First-principles data

HSE06 gives a nearest-neighbor W_Hf–H_i pair in HZO (space group Pc, No. 7) (polar orthorhombic phase, Hf and Zr in alternate (001) planes, charge -2, spin 1/2, about C1 symmetry, nucleus: O with 2 Zr at 2.03 to 2.15 Å and 1 Hf at 2.12 Å, 3.25 Å from the atom with the most spin) a p-projected spin magnetization within the atom's PAW sphere of 0.006 electrons.
HSE06 gives a nearest-neighbor N_O–Ti_Hf pair in hafnon (hafnium silicate) (charge 0, spin 1/2, about Cs symmetry, nucleus: N with 1 Si at 1.73 Å, 1 Ti at 2.06 Å and 1 Hf at 2.31 Å, part of the defect and with the most spin) a p-projected spin magnetization within the atom's PAW sphere of 0.547 electrons.
HSE06 gives a nearest-neighbor C_O–La_Hf pair in monoclinic hafnium oxide (charge -2, spin 1/2, on the O site with 4 Hf at a mean 2.20 Å, about C1 symmetry, nucleus: O with 3 Hf at 2.04 to 2.17 Å, 2.85 Å from the atom with the most spin) a p-projected spin magnetization within the atom's PAW sphere of 0.022 electrons.
HSE06 gives a nearest-neighbor C_B–V_B pair in h-boron nitride (at the measured lattice, charge 0, spin 1, about Cs symmetry, nucleus: N with 1 C at 1.30 Å and 1 B at 1.45 Å, 2.77 Å from the atom with the most spin) (remark: not fully relaxed) a p-projected spin magnetization within the atom's PAW sphere of 0.157 electrons.
HSE06 predicts that Ag_Ga in beta-gallium oxide (space group C2/m, No. 12) (charge +1, spin 1/2, on the Ga site with 6 O at a mean 2.00 Å, about C1 symmetry, nucleus: O with 3 Ga at 1.92 to 2.13 Å and 1 Ag at 2.04 Å, 2.7 Å from the atom with the most spin) has a p-projected spin magnetization within the atom's PAW sphere of 0.035 electrons.
HSE06 predicts that Ru_Sn in rutile tin dioxide (space group P4_2/mnm, No. 136) (charge 0, spin 1, about D2h symmetry, nucleus: O with 1 Ru at 1.99 Å and 2 Sn at 2.10 Å, 1.99 Å from the atom with the most spin, mean of 2 alike) has a p-projected spin magnetization within the atom's PAW sphere of 0.054 electrons.
HSE06 gives Ag_Si in β-silicon nitride (charge +1, spin 2, about Cs symmetry, nucleus: N with 2 Si at 1.76 Å and 1 Ag at 2.03 Å, with the most spin) (remark: the ground state is unsure) a p-projected spin magnetization within the atom's PAW sphere of 0.641 electrons.
HSE06 predicts that a nearest-neighbor Ge_In–Zn_In pair in bixbyite indium oxide (charge +1, spin 1/2, on the In site with 6 O at a mean 2.18 Å and the In site with 6 O at a mean 2.19 Å, about C1 symmetry, nucleus: O with 1 Zn at 2.19 Å and 3 In at 2.26 to 2.43 Å, with the most spin) (remark: a lower, rearranged state exists) has a p-projected spin magnetization within the atom's PAW sphere of 0.558 electrons.
HSE06 gives Zn_Zr in m-zirconia (charge -1, spin 1/2, about C1 symmetry, nucleus: O with 2 Zr at 2.08 to 2.13 Å and 1 O at 2.39 Å, with the most spin) (remark: this charge is never the stable one) a p-projected spin magnetization within the atom's PAW sphere of 0.628 electrons.
HSE06 gives a vanadium dopant on a Ti site in tetragonal strontium titanate (charge -1, spin 1, about C1 symmetry, nucleus: O with 1 Ti at 1.93 Å, 1 V at 1.96 Å and 4 Sr at 2.68 to 2.81 Å, 1.96 Å from the atom with the most spin) (remark: some of the distortion may be the host's own) a p-projected spin magnetization within the atom's PAW sphere of -0.007 electrons.
HSE06 predicts that Ir_i in α-alumina (charge -2, spin 1/2, about C1 symmetry, nucleus: O with 3 Al at 1.81 to 1.92 Å and 1 Ir at 2.31 Å, part of the defect, 2.31 Å from the atom with the most spin) (remark: a lower, rearranged state exists) has a p-projected spin magnetization within the atom's PAW sphere of 0.128 electrons.
HSE06 predicts that Ir on Ti's site in rutile TiO2 (space group P42/mnm) (charge +1, spin 1, about D2h symmetry, nucleus: O with 1 Ir at 1.97 Å and 2 Ti at 1.97 to 1.99 Å, 1.97 Å from the atom with the most spin, mean of 4 alike) has a p-projected spin magnetization within the atom's PAW sphere of 0.068 electrons.
HSE06 gives Cu on Zn's site next to N on O's site in wurtzite ZnO (space group P63mc) (charge +3, spin 1/2, about Cs symmetry, nucleus: O with 1 N at 1.25 Å, 1.25 Å from the atom with the most spin) (remark: may be spin-contaminated) a p-projected spin magnetization within the atom's PAW sphere of 0.364 electrons.
HSE06 gives a nearest-neighbor Ca_Al–V_N pair in wurtzite aluminum nitride (charge +1, spin 1/2, about Cs symmetry, nucleus: N with 4 Al at 1.85 to 1.91 Å, 1.85 Å from the atom with the most spin, mean of 2 alike) a p-projected spin magnetization within the atom's PAW sphere of 0.024 electrons.
HSE06 gives Al on Ge's site next to Ga on Ge's site in rutile GeO2 (space group P42/mnm) (charge 0, spin 1, about Cs symmetry, nucleus: O with 2 Ge at 1.97 to 2.01 Å and 1 Ga at 2.06 Å, 3.0 Å from the atom with the most spin) a p-projected spin magnetization within the atom's PAW sphere of 0.673 electrons.
HSE06 gives Al_Si in zircon (ZrSiO4) (charge +1, spin 1, about C2 symmetry, nucleus: O with 1 Si at 1.63 Å and 2 Zr at 2.15 to 2.28 Å, 2.78 Å from the atom with the most spin, mean of 2 alike) (remark: a lower, rearranged state exists) a p-projected spin magnetization within the atom's PAW sphere of 0.021 electrons.
HSE06 predicts that Co_La in A-type lanthanum oxide (charge -1, spin 3/2, about C3v symmetry, nucleus: O with 1 Co at 2.08 Å and 4 La at 2.33 to 3.24 Å, 2.08 Å from the atom with the most spin) has a p-projected spin magnetization within the atom's PAW sphere of 0.042 electrons.
HSE06 gives a nearest-neighbor Sc_Ga–Zn_Ga pair in wurtzite gallium nitride (space group P6_3mc, No. 186) (charge 0, spin 1/2, about Cs symmetry, nucleus: N with 3 Ga at 1.95 Å and 1 Zn at 2.22 Å, with the most spin) a p-projected spin magnetization within the atom's PAW sphere of 0.387 electrons.